crystal & system & functional & remark & net Bader charge of the reacting Hf atom at the TS [e] & net Bader charge of the reacting O atom at the TS [e] & net Bader charge of the reacting H atom at the TS [e] \\
\hline
a-HfO2 slab with 6.7 surface OH per nm² & reaction imidazole → N2C3H3* + H* (by N-H scission), 1.19 nm² cell & r2SCAN+rVV10 & one patch of a glass that a learned potential made & 2.72 & -1.29 & 0.60 \\